Computed values

BaAgBiTe3 [P2_1/m], (010) surface plane, thickness t = 9.0 Å
functional: PBEsol
E_vac − E_VBM: 4.7 eV